Formula, Case, Method, Remark, Quadrupole coupling eQVzz/h of ⁵⁹Co [MHz]
baddeleyite (ZrO2), "substitutional Co impurity at the Zr site (Co_{Zr}), charge -2, spin 3/2, about C1 symmetry, nucleus: Co with 6 O at 2.06 to 2.32 Å, part of the defect and with the most spin", PBEsol on HSE06 geometries, not checked against measurements, 72.0